{"compound": "V6MgO5F19", "space_group": "P1", "method": "r²SCAN+U+rVV10", "G [GPa]": 17.2, "elastic modulus [GPa]": 43.5, "Poisson coefficient": 0.27, "density [g/cm^3]": 3.33, "hydrostatic bulk modulus [GPa]": 29.8, "Ranganathan–Ostoja-Starzewski anisotropy index": 5.6}
{"compound": "MgYbGe", "space_group": "Pnma", "method": "r²SCAN", "G [GPa]": 41.9, "elastic modulus [GPa]": 101, "Poisson coefficient": 0.20, "density [g/cm^3]": 6.70, "hydrostatic bulk modulus [GPa]": 55.9, "Ranganathan–Ostoja-Starzewski anisotropy index": 0.19}
{"compound": "TiNiSi-type NiMnSi", "method": "r²SCAN", "G [GPa]": 88.7, "elastic modulus [GPa]": 224, "Poisson coefficient": 0.26, "density [g/cm^3]": 6.56, "hydrostatic bulk modulus [GPa]": 155, "Ranganathan–Ostoja-Starzewski anisotropy index": 0.61}
{"compound": "Cu2Ag2O3", "space_group": "I4_1/amd", "method": "r²SCAN", "G [GPa]": 18.5, "elastic modulus [GPa]": 53.0, "Poisson coefficient": 0.43, "density [g/cm^3]": 7.03, "hydrostatic bulk modulus [GPa]": 119, "Ranganathan–Ostoja-Starzewski anisotropy index": 8.2}